Computed values

DFT-LDA predicts that rhombohedral scandium(III) selenide in R-3m has a formation energy of -1.68 eV atom⁻¹.
DFT (r2SCAN) predicts that orthorhombic Ag2HgSiS4 in Pmn21 has a formation energy of -0.45 eV atom⁻¹.
DFT (r2SCAN) gives monoclinic Cu3ScIn2O6 in C2/m a formation energy of -1.76 eV atom⁻¹.
PET-OMat-S (machine-learned potential) gives orthorhombic YGaAl3N5 in Imm2 a formation energy of -1.16 eV atom⁻¹.